DFT results

The (Fe_Ga–P_N) defect complex in wurtzite gallium nitride (charge -1, Cs symmetry) was studied in PBEsol at r²SCAN's lattice, where its ⟨d(P–Ga)⟩ over 3 Ga neighbors of the defect P equals 2.208 Å.